hydroxylated MgO(111) substrate with 13.1 × 10¹⁴ bridging OH groups/cm², C atom (in C5H5MgO3; bonded to H, O and 2 C; one of 2 alike) of the adsorbed product of the step O-Mg(C5H5)* + O3 → O-Mg(C5H5O3)* (earlier: MgCp2 binds at O-H and loses Cp as CpH), coverage 1.09 per nm²; PBEsol ΔSCF on r²SCAN+rVV10 geometries (remark: not checked against measurements; the product may have lower forms); C 1s CLS (zero at C attached to H, 2 C and Mg in gas-phase Mg(Cp)2): -0.71 eV
As vacancy in the interface region of Al₂O₃ on As-terminated In₀.₅Ga₀.₅As(001), 9.7 Å into the In0.5Ga0.5As from interface 1, the upper As-terminated (001) face of In0.5Ga0.5As against Al2O3, at a site bonded to 2 Ga + 2 In; TASK (remark: one site in one model; one charge is only metastable; the same calculation in HSE06 missed its lab check); (+3/+2) charge transition level above the VBM of In₀.₅Ga₀.₅As: -0.41 eV; (+3/+1) charge transition level above the VBM of In₀.₅Ga₀.₅As: -0.65 eV; (+2/+1) charge transition level above the VBM of In₀.₅Ga₀.₅As: -0.89 eV
4H-SiC (space group P63mc), B on C's site next to Mg on Si's site, on the hexagonal site of Si and the quasi-cubic site of C, net spin 1 μB at charge 0 and 0 μB at charge -1; HSE06 (remark: one charge is never the lowest (negative U); such barriers missed their lab check, and real ones can be far lower); Eb (Marcus), hole capture, q = -1: 0.08 eV
clean Si(100)-p(2×2) surface with asymmetric dimers, surface Si atom (bonded to 3 Si, and to N of the adsorbate; 0.3 Å below the adsorbate-free surface's top heavy atom; one of 2 alike) beside the adsorbed product of the step Ti(NMe2)4 → Ti(NMe2)3* + NMe2*, coverage 0.85 per nm²; PBEsol ΔSCF on r²SCAN+rVV10 geometries (remark: its lab check passed, but had no case like this; the product may have lower forms); Si 2p3/2 BE (vs. E_vac of the adsorbate-free surface, one-point calibration to experiment): 104.76 eV; Si 2p3/2 binding energy shift relative to the substrate peak: 0.42 eV
gaseous SnMe3(dmae), name: (2-dimethylaminoethoxo)trimethyltin; binary-encounter-Bethe (BEB) theory on Hartree-Fock orbitals with an ωB97M-V threshold (remark: this method missed its lab check); total electron-impact ionization cross section at the peak: 26.5 Å²
AlH(dmap)* → AlH* + dmap* step on the Al-terminated (100) facet of NiAl, dmap: 1-dimethylamino-2-propoxide; rev-vdW-DF2; transition-state Al–O bond length for the bond being broken: 2.33 Å; imaginary frequency of the transition state (magnitude, rigid slab): 71 cm⁻¹; net Bader charge on the adsorbate in the activated complex: -1.43 e; ZPE difference between transition state and initial state: -0.08 eV
pristine InAs(110), band of the C-H stretch of CH3 bonded to N (the higher in wavenumber of 2 such; 2 modes per cell) at the reacting site after the step SiMe3(NMe2) → SiMe3* + NMe2*, 1.6 nm² cell; PBEsol (remark: the product may have lower forms); mean bond length ⟨r⟩ of the stretching bonds: 1.114 Å
OH-terminated a-Al₂O₃, reconstructed, then dosed with HF at 5.4 nm⁻², recoil ejection of H2O from the surface, kick along the outward normal to the group H2O as a whole, which has no covalent bonds to the surface and whose O lies 0.96 Å below the highest atom, 1.11 nm² cell at 0 K, one trajectory after a recoil of 1.136 eV; r²SCAN molecular dynamics (remark: may be off, as the trajectory didn't conserve energy well; a learned potential made the glass); peak restoring force F_max on H₂O: 0.64 eV/Å; vertical displacement of H₂O at maximum force: 0.35 Å; emission angle θ with respect to the surface normal as the H₂O comes clear: 15 degrees; in-plane translational energy of H₂O on leaving the surface: 0.02 eV; rotation-vibration kinetic energy of the H₂O fragment as it breaks free of the surface: 0.03 eV; Ek(slab) when the H₂O gets clear of the surface: 0.06 eV